Simulation summary

Nb2Zn3Ga in R-3m by r²SCAN → nearest neighbours (Zn–Zn) 2.49 Å, nearest neighbours (Zn–Ga) 2.52 Å, nearest neighbours (Nb–Ga) 2.92 Å
ScAgAu4 in C2/m by r²SCAN → nearest neighbours (Ag–Au) 2.87 Å, nearest neighbours (Au–Au) 2.87 Å, nearest neighbours (Sc–Au) 2.87 Å
NiGe2 in C2/m by r²SCAN → nearest neighbours (Ni–Ge) 2.41 Å
MgHfIn in P63/mmc by r²SCAN → nearest neighbours (Mg–In) 2.78 Å, nearest neighbours (Hf–Hf) 3.15 Å
Rb3ZnH5 in I4/mcm by r²SCAN → nearest neighbours (Zn–H) 1.65 Å, nearest neighbours (Rb–H) 2.88 Å
Cs13Nb2In6As10 in P-1 by r2SCAN+rVV10 → nearest neighbours (Nb–As) 2.38 Å, nearest neighbours (In–As) 2.78 Å, nearest neighbours (Cs–As) 3.46 Å, nearest neighbours (Cs–In) 3.70 Å
SrMnIrSi2 in I-4m2 by r²SCAN → nearest neighbours (Ir–Si) 2.42 Å, nearest neighbours (Mn–Si) 2.42 Å, nearest neighbours (Sr–Si) 3.19 Å
Sr2NbWO6 in Fm-3m by r2SCAN+U → nearest neighbours (Nb–O) 1.98 Å, nearest neighbours (W–O) 2.06 Å, nearest neighbours (Sr–O) 2.86 Å
Np3S5 in Pnma by r²SCAN → nearest neighbours (Np–S) 2.69 Å
C16H14CuN8 in P21/c by r2SCAN+rVV10 → nearest neighbours (C–H) 1.08 Å, nearest neighbours (C–N) 1.34 Å, nearest neighbours (Cu–N) 1.95 Å
ScMg3Rh3 in Cmmm by r²SCAN → nearest neighbours (Sc–Rh) 2.63 Å, nearest neighbours (Mg–Rh) 2.68 Å
Cs2RhAgH6 in P-3m1 by r²SCAN → nearest neighbours (Rh–H) 1.67 Å, nearest neighbours (Ag–H) 2.20 Å, nearest neighbours (Cs–H) 3.19 Å